Computed values

Crystal	Space group	Case	experiment	Functional	Result
Mo2O	I41/amd	-	-	r2SCAN	cell volume per atom 12.2 Å³/atom
Sc3Al4Se	P4/mmm	spin-orbit: if heavy	-	phonons alone in r2SCAN, at 300 K	phonon-limited electrical resistivity at 300 K (r2SCAN, including any spin-orbit correction) 21.14 uOhm cm; electron MFP at 300 K (r²SCAN, incl. SOC correction if any) 10.7 nm
pyrite-type CdS2	-	-	-	r2SCAN	calculated minimum direct band gap 1.86 eV
PtBe4Al (100)	F-43m	-	-	r2SCAN	surface energy σ 1.70 J m-2
MoZn2 (21-30)	P63/mmc	-	-	PBEsol	work function Φ 4.31 eV
LiTaFe2Si2 (0001)	P-3m1	-	-	r2SCAN	work function Φ 3.04 eV
Bi4Te3S3	R3m	-	-	strained cells' stresses (r2SCAN+rVV10)	input longitudinal modulus for the AMSET calculation 58 GPa
CuMn3Te4	P-43m	-	-	r2SCAN	incompressibility 46 GPa
As2Te	P-3m1	-	-	rev-vdW-DF2	cell volume per atom 23.9 Å³/atom
Pb3Sb4O9	R3	(02-21) surface	-	r2SCAN	surface energy σ 0.14 J m-2
WSiP3	P63/mmc	-	-	rev-vdW-DF2	cell volume per atom 18.0 Å³/atom
double perovskite Sr2AlTaO6	-	-	-	r2SCAN	heat of formation -3.37 eV per atom
MgZnCl4	P21/c	(001) surface	-	r2SCAN	surface energy σ 0.13 J m-2
NdTiTaO6	C2	-	-	r2SCANh	heat of formation -3.46 eV per atom
Mn2Al	I4/mmm	-	-	r2SCAN, from the optical spectrum	ωp,intra 4.06 eV
zinc-blende ZnSe	F-43m	temperature: 300	thermal conductivity 18 W/(m K) (300 K, CVD material)	r2SCAN	phonon thermal conductivity κph in the direction where it is highest, from the Boltzmann equation with r2SCAN at 300 K 19.70 W m⁻¹ K⁻¹; average LTC at 300 K excluding isotope scattering, from r2SCAN Boltzmann transport calculations 20.91 W m⁻¹ K⁻¹; four-phonon scattering fraction for heat-carrying modes at 300 K from the Boltzmann transport equation with r2SCAN 16.1 %; phonon mean free path at which the normalized cumulative κL reaches 0.5 (BTE with r2SCAN, T = 300 K) 116.0 nm; phononic thermal conductivity κph parallel to the crystallographic a axis at 300 K from the BTE at the r2SCAN level 19.70 W m⁻¹ K⁻¹; r2SCAN lattice thermal conductivity κL in the b direction at 300 K from the phonon Boltzmann equation 19.70 W m⁻¹ K⁻¹